{"compound": "trigonal Ti2AgAl3", "space_group": "P3m1", "system": "hafnium replacing titanium (HfTi) (site 2 of 2), 1/8 substitution", "method": "PBEsol", "energy of substitution [eV]": 0.2}
{"compound": "tetragonal AgZn2MnS4", "space_group": "I-42m", "system": "indium replacing zinc (InZn), 1/8 substitution", "method": "AM05", "remark": "doubtful: it includes the strain energy of another functional's geometry", "energy of substitution [eV]": -0.1}